Simulation summary

PBEsol gives TiSnSSe$_{3}$ (P3m1) a theoretical band-gap energy of 0.0 eV.